First-principles data

crystal & space group & case & lab value & method & result \\
\hline
Rb2BaPtO4 & I-4m2 & fixed K2BaPtO4 cell & - & HSE & lowest zone-centre optic mode frequency (negative when imaginary) 32.19 1/cm \\
RbCdGaBr6 & P312 & - & - & GGA-PBEsol & bulk modulus 15 GPa \\
NaCl-type cadmium(II) sulfide & - & uniaxially strained by +4.5% along [001], zero transverse strain & unstrained CdS (hexagonal, P63mc): band gap 2.42 eV & HSE & calculated bandgap energy 1.04 eV \\
TiMoRu3Co3 & P-4m2 & - & - & SevenNet-0 (machine-learned potential) & formation energy -0.11 eV atom⁻¹ \\